Calculations on gaseous Fe(allyl) (name: (allyl)iron) with ωB97M-V//ωB97X-D3(BJ) (remark: a ground state's spin is unsure; spin-contaminated) yield a change in the cation's energy on relaxing from the neutral's geometry of -0.19 eV.